Computed values

crystal, symmetry, case, functional, result
Ta2Se3, "P2_1/m, no. 11", biaxially strained by -3% in the (010) plane, PET-OMat-S (machine-learned potential), frequency of the lowest Γ-point optical mode (negative values denote imaginary frequencies) 70.43 cm⁻¹
Sr3Ti2SnO9, "P-3m1, no. 164", -1.2% axial strain in the [11-20] direction, DFT-PBEsol, "frequency of the lowest Γ-point optical mode (negative values denote imaginary frequencies) -40.81 cm⁻¹; relative permittivity ε_r (electronic contribution, averaged over directions) 5.330; directionally averaged long-wavelength refractive index 2.309"